Calculated properties

According to DD-PBE0 on HSE06 geometries, a Sb substitutional on N (SbN) in wurtzite AlN [P6_3mc, #186] (charge +1, spin 1/2, about C3v symmetry, nucleus: Sb with 4 Al at 2.39 to 2.55 Å, part of the defect and with the most spin) has a ¹²¹Sb nuclear quadrupole coupling constant of -846 MHz and an atomic spin population (Voronoi partitioning) of 0.442 electrons.

According to PBEsol on HSE06 geometries, a Sb substitutional (SbC) in diamond (C) (charge 0, spin 1/2, about C3v symmetry, nucleus: Sb with 7 C at 1.87 to 2.58 Å, part of the defect and with the most spin) (remark: the cell is far too small for this state) has a ¹²¹Sb nuclear quadrupole coupling constant of 35.6 MHz and an atomic spin population (Voronoi partitioning) of 0.044 electrons.

At the r2SCAN on HSE06 geometries level, the Te-Sb pair (TeSi–SbSi) in diamond cubic Si [Fd-3m, #227] (charge 0, spin 1/2, about C3v symmetry, nucleus: Sb with 3 Si at 2.54 Å and 1 Te at 3.25 Å, part of the defect, 4.05 Å from the atom with the most spin) (remark: the cell is far too small for this state) shows a ¹²¹Sb nuclear quadrupole coupling constant of 201 MHz and an atomic spin population (Voronoi partitioning) of 0.009 electrons.